We ran BEEF-vdW on the (110) tetragonal intermetallic Mn3Co5Ni2 surface in P4/mmm (film thickness 3.4 Å) (remark: not the ground state) and found that its work function is 4.6 eV. We ran DFT (PBEsol) on the (101) tetragonal intermetallic VCr4Al surface in P4/mmm (film thickness 10.9 Å) and found that its work function is 4.1 eV. When a (110) slab of monoclinic strontium silver oxide (SrAgO2) in C2/m (film thickness 20.0 Å) is calculated with r2SCAN+rVV10, the work function is 5.4 eV. When the (100) surface of BaIr2BAs in I4mm (6.0 Å film) is calculated with HSE06 hybrid DFT, the work function is 4.1 eV. We ran HSE06 hybrid DFT on the (100) surface of Au2Cu2SnSb in I4mm (4.2 Å film) (remark: doubtful) and found that its work function is 4.1 eV. When the (100) tetragonal intermetallic Ta6CrRu surface in I4/mmm (film thickness 4.5 Å) is calculated with HSE06 hybrid DFT, the work function is 4.6 eV. When a film, in (100) orientation, of intermetallic Y2Zn2Al (about 10 Å thick, orientation given in the ordered crystal's axes, with scandium in place of the outermost yttrium) is calculated with HSE12s, the work function is 3.3 eV. When the (11-20) surface of PtAuAg2 in R-3m (5.6 Å film) is calculated with optB88-vdW, the work function is 4.5 eV. When the (10-10) hexagonal intermetallic Hf3PtCu2Zn3 surface in P-62m (film thickness 5.9 Å) is calculated with DFT (PBEsol), the work function is 3.8 eV. We ran SCAN on a Br dopant on a Se site (Br_Se) (next to 3 Bi) in a sheet of Ge2Bi2Se5 (20% Br substitution) (remark: doubtful) and found that its work function is 4.4 eV. When a sheet of LaGeI in P-3m1 (2 layers) is calculated with r2SCAN+D3(BJ)-ATM+SOC (remark: doubtful), the work function is 4.1 eV. We ran WC on a (101) film of Ti3RuZn2 (about 9 Å thick ({310} on the underlying cubic axes), with Zr for the outermost Ti) (remark: doubtful) and found that its work function is 3.1 eV.